DFT results

Task: estimate the HSE06 result for one N atom replacing one O atom in a-InGaZnO4 cooled at a rate of 3 K ps⁻¹ (O site, original bond lengths Zn–O 1.96 Å, Ga–O 2.02 Å, In–O 2.19 and 2.26 Å) (remark: a learned potential made the glass; not checked against measurements, and a related check on crystals missed; the RPA puts such levels lower in energy; one site in one model).
Answer: (+1/-1) transition level below the conduction band 0.93 eV